a chemisorbed atomic F layer on the Mo(110) surface (F areal density 10.7 atoms nm⁻²) was studied in r²SCAN+rVV10 on rescaled rev-vdW-DF2 geometries (remark: the same calculation in rev-vdW-DF2 missed its lab check on pure metals), where its mean adsorption energy per F atom (F taken from gaseous HF minus ½ H2, negative if exothermic) equals -1.53 eV.
a layer of atomic F on the Al-terminated RuAl(100) surface (9.8 F atoms/nm²) was studied in RPBE on rescaled rev-vdW-DF2 geometries (remark: the same calculation in rev-vdW-DF2 missed its lab check on pure metals), where its mean adsorption energy per F atom (F taken from gaseous HF minus ½ H2, negative if exothermic) equals -1.42 eV.